Within HSE06 on r2SCAN geometries, an In atom (neighbours O at 2.16, 2.18, 2.18, 2.24, 2.24 and 2.26 Å; nearest metal Ga at 2.97 Å; 2.87 Å from the defect) at interstitial H (charge 0; as H on metal; nearest metals Zn at 1.8 Å, Zn at 2.4 Å, Ga at 2.4 Å, In at 2.5 Å and In at 2.9 Å) in non-crystalline InGaZnO4 (remark: a learned potential made the glass; this method's Ga and In couplings were 30 to 70% too small in two measured radicals; the isotropic part lacks core polarization; this form is never the stable one in HSE06) is found to have an isotropic ¹¹⁵In hyperfine coupling of -37.1 MHz, a principal ¹¹⁵In hyperfine value (smallest in size) of -36.7 MHz, a principal ¹¹⁵In hyperfine value (middle in size) of -36.9 MHz and a principal ¹¹⁵In hyperfine value (largest in size) of -37.7 MHz.